Simulation summary

With PBEsol, we obtain for Cu5GaAl4 [P4/mmm] (remark: doubtful) an electronic density of states near the Fermi level (within about 0.2 eV) of 0.228 states/eV per atom.

Calculations on lithium bismuthate [R3c] (lattice fixed to that of LiNbO3) with LDA yield a m_h* (harmonic average over directions) of 1.683 mₑ.

With HSE06, we obtain for FeCoCl3I [P1] (lattice fixed to that of CuCoCl3I) a magnetic moment per atom of 1.17 μB per atom.

Calculations on HfTa2VO8 [C222] (under 3 GPa pressure) with MS2 yield a magnetic moment per atom of 0.22 μB per atom.

With r2SCAN, we obtain for MgZn3S3Te [P3m1] a mean atomic volume of 22.5 Å^3/atom.

Calculations on Pt2Zn [P63/mmc] with r2SCAN yield a mass density of 17.09 g/cm^3, an average nearest-neighbor distance ⟨d_NN⟩ of 2.574 angstrom, an a-axis length of 4.355 angstrom, a c of 5.390 angstrom and a ⟨d⟩ from the Zn site to its 11 NNs of 2.732 angstrom.

With OFR2, we obtain for Au2SiSTe2 [I4mm] a calculated bandgap of 0.00 eV.

Calculations on WO3 [P-421m] (+1.5% shear strain between [110] and [001]) with r2SCAN yield an effective mass of electrons of 0.37 mₑ. Experimentally, unstrained WO3 (P21/c) has an electron mass of 0.9 m_e (298 K, approximate value).

Calculations on CuSn2O3 [P4mm] (ε_[110] = -1.5%, uniaxial) with r2SCAN+D3(BJ) yield an a-axis length of 3.779 angstrom, a c of 13.30 angstrom, a mass density of 6.101 g/cm^3, an average nearest-neighbor distance ⟨d_NN⟩ of 2.071 angstrom, a shortest Sn nearest-neighbour distance of 2.193 angstrom and a longest Sn bond length in the first coordination shell of 2.230 angstrom.

With r2SCAN, we obtain for Rb2Ag2HfTe4 [C2/m] (+2% biaxial strain in the (001) plane) an energy difference ΔE with respect to the unstrained lattice of 5.056 meV per atom and an average of the two in-plane principal stresses (tension taken as positive) of 1.251 GPa.

Calculations on K2NiF4-type Ba2ZrO4 (ε_[001] = +3%, uniaxial) with PET-MAD-S 1.6 (machine-learned potential) yield an energy difference ΔE with respect to the unstrained lattice of 7.024 meV per atom and a σ (uniaxial, tension positive) of 4.260 GPa.

Calculations on Cu3AgIn5 [I-4m2] (+4.5% [001]/[100] shear strain) with PET-OMat-S (machine-learned potential) yield an energy difference ΔE with respect to the unstrained lattice of 2.262 meV per atom and a τ_shear of 0.802 GPa.

With HSE06, we obtain for CoAg [R-3m] ((0001) in-plane biaxial strain of +0.8%) a calculated bandgap of 0.00 eV.

Calculations on Cs2NaVI6 [P-3m1] with r2SCAN yield a mean atomic volume of 43.2 Å^3/atom.

With PET-OMAD-S+D3(BJ) (machine-learned potential), we obtain for Sr3Ga2As4 [C2/c] ((100) in-plane biaxial strain of -0.8%) an energy difference ΔE with respect to the unstrained lattice of 1.031 meV per atom and an average of the two in-plane principal stresses (tension taken as positive) of -0.834 GPa.

With SCAN, we obtain for PbIn2Te4 [I422] (remark: doubtful: it includes the strain energy of another functional's geometry) an enthalpy of formation of -0.32 eV atom⁻¹.

Calculations on InGa4AlN6 [P3] (ε_[0001] = -0.5%, uniaxial) with PBEsol yield a mean atomic volume of 11.8 Å^3/atom.

Calculations on L12-ordered Au3Cu ((111) in-plane biaxial strain of +1%) with r2SCAN (remark: doubtful) yield an electronic density of states near the Fermi level (within about 0.2 eV) of 0.307 states/eV per atom, a mean Fermi velocity ⟨v_F⟩ of 9.180 10⁵ m/s and an energy difference ΔE with respect to the unstrained lattice of 1.323 meV per atom.

Calculations on A15 V3Co (ε_[110] = +2%, uniaxial) with r2SCAN yield an energy difference ΔE with respect to the unstrained lattice of 4.196 meV per atom and a σ (uniaxial, tension positive) of 5.447 GPa.

With r2SCAN, we obtain for CaCoSb2 [P4/nmm] (under 4 GPa pressure) a magnetic moment per atom of 0.21 μB per atom.

Calculations on BaInCuS3 [Cmcm] with vdW-DF2 (remark: doubtful: it includes the strain energy of another functional's geometry) yield an enthalpy of formation of -1.07 eV atom⁻¹.

With TPSS, we obtain for Sc3Ga [Pm-3m] a calculated bandgap of 0.00 eV.

With PET-OMat-S+D3(BJ) (machine-learned potential), we obtain for HfZr2S5Te [P1] (P1 order with 67% unlike pairs) a mean atomic volume of 23.3 Å^3/atom.

With HSE06, we obtain for NaAg3ZrSe2S2 [Cmm2] a calculated bandgap of 2.21 eV.